Simulation summary

compound; symmetry; system; functional; remark; result
HgSiNP; P3m1, #156; uniaxially strained by +1.5% along [112̄0], zero transverse strain; rSCAN; -; "ΔE vs. the undeformed cell 1.850 meV per atom; uniaxial stress (tension positive) 2.305 GPa"
SnPtSe₄; -; isolated sheet, biaxial strain ε∥ = -1.2%; PET-OMat-S (machine-learned potential); -; "ΔE vs. the undeformed cell 3.024 meV per atom; average in-plane stress (tensile positive) -0.987 N/m"
CaMgNH; I41md; +1.5% biaxial strain in the (100) plane, other dimensions held; PET-OMAD-S+D3(BJ) (machine-learned potential); -; "ΔE vs. the undeformed cell 2.845 meV per atom; mean in-plane stress (negative in compression) 2.341 GPa"
InGa3Se2S2; P3m1; +1.5% uniaxial strain along [1-100]; MACE-MPA-0+D3(BJ) (machine-learned potential); -; "ΔE vs. the undeformed cell 1.293 meV per atom; uniaxial stress (tension positive) 1.109 GPa"
tantalum monophosphide; I4₁md, #109; -4.5% [100] uniaxial strain; r²SCAN; -; "ΔE vs. the undeformed cell 29.61 meV per atom; uniaxial stress (tension positive) -13.85 GPa"
PtAuSn₈; C222, #21; under biaxial strain of +2.4% in the (010) plane, other dimensions fixed; GGA-PBE; -; "ΔE vs. the undeformed cell 10.27 meV per atom; mean in-plane stress (negative in compression) 2.641 GPa"
Fe₂NiB₃; Cmcm, #63; -3% biaxial strain parallel to (001); MACE-MPA-0 (machine-learned potential); -; "ΔE vs. the undeformed cell 13.49 meV per atom; mean in-plane stress (negative in compression) -9.751 GPa"
zinc metasilicate; C2/m, #12; uniaxially strained by -2.25% along [010], zero transverse strain; rigid-ion Morse (force field); doubtful: it relaxed to a cell whose proportions differ from the given one's by over 8%; "ΔE vs. the undeformed cell 4.740 meV per atom; uniaxial stress (tension positive) -6.393 GPa"
Cd₆SSe₅; P3m1, #156; +2.25% shear, axes [0001] and [112̄0]; PET-OMat-S+D3(BJ) (machine-learned potential); -; "ΔE vs. the undeformed cell 0.542 meV per atom; τ 0.277 GPa"
La2Au4CdGe; R-3m; +2.4% biaxial strain in the (10-10) plane, other dimensions held; GGA-PBEsol; -; "ΔE vs. the undeformed cell 12.79 meV per atom; mean in-plane stress (negative in compression) 3.747 GPa"
TiMo₂; Fmmm, #69; +1% [010] uniaxial strain; EAM (force field); -; "ΔE vs. the undeformed cell 1.288 meV per atom; uniaxial stress (tension positive) 2.551 GPa"
α-quartz silicon(IV) oxide; -; under biaxial strain of -1.5% in the (0001) plane, other dimensions fixed; non-SCC DFTB (tight binding); -; "ΔE vs. the undeformed cell 1.361 meV per atom; mean in-plane stress (negative in compression) -1.229 GPa"
ordered Cd₀.₅Zn₀.₅WO₄; P2, #3; -1.5% biaxial strain parallel to (010); PET-OMat-S (machine-learned potential); -; "ΔE vs. the undeformed cell 3.702 meV per atom; mean in-plane stress (negative in compression) -3.179 GPa"
ordered Cd₀.₅Zn₀.₅Te; P4̄m2, #115; -1% biaxial strain parallel to (001); SevenNet-0 (machine-learned potential); -; "ΔE vs. the undeformed cell 0.608 meV per atom; mean in-plane stress (negative in compression) -0.328 GPa"
ZnCdAl; P4mm, #99; -2% [110] uniaxial strain; PET-OMat-S (machine-learned potential); -; "ΔE vs. the undeformed cell 1.292 meV per atom; uniaxial stress (tension positive) -1.130 GPa"
Zn3Ga2O6; R3m; +1% biaxial strain in the (0001) plane; GGA-PBE; -; "ΔE vs. the undeformed cell 1.829 meV per atom; mean in-plane stress (negative in compression) 2.689 GPa"
ordered In₀.₂₅Ga₀.₇₅Te₀.₃₇₅Se₀.₆₂₅; P3m1, #156; +2.4% shear, axes [11̄00] and [0001]; PBE+D3(BJ); -; "ΔE vs. the undeformed cell 0.490 meV per atom; τ 0.234 GPa"
ordered Mg₀.₅Zn₀.₅Cl₂; P4̄m2, #115; -1% [110] uniaxial strain; rev-vdW-DF2; -; "ΔE vs. the undeformed cell 0.097 meV per atom; uniaxial stress (tension positive) -0.112 GPa"
TaIrAl₂; I4̄m2, #119; +2.4% [110] uniaxial strain; GGA-PBE; doubtful: it includes the strain energy of another functional's geometry; ΔE vs. the undeformed cell 2.061 meV per atom
NbS₂Cl₂; C2/m, #12; -0.8% [100] uniaxial strain; DFT-LDA; -; "ΔE vs. the undeformed cell 0.277 meV per atom; uniaxial stress (tension positive) -0.578 GPa"
Pb2BiTaO6; Amm2; +2.4% biaxial strain in the (001) plane; SevenNet-0 (machine-learned potential); -; "ΔE vs. the undeformed cell 6.670 meV per atom; mean in-plane stress (negative in compression) 2.517 GPa"
Ca₂HgSb; Fm3̄m, #225; +1% biaxial strain parallel to (111); PET-OMat-S (machine-learned potential); -; "ΔE vs. the undeformed cell 1.050 meV per atom; mean in-plane stress (negative in compression) 0.590 GPa"
Mg₂ZnO₃; Immm, #71; -1% biaxial strain parallel to (010); revPBE; -; "ΔE vs. the undeformed cell 2.025 meV per atom; mean in-plane stress (negative in compression) -3.271 GPa"
Ta5N6; P63/mcm; +1% biaxial strain in the (0001) plane; GGA-PBEsol; -; "ΔE vs. the undeformed cell 4.125 meV per atom; mean in-plane stress (negative in compression) 6.064 GPa"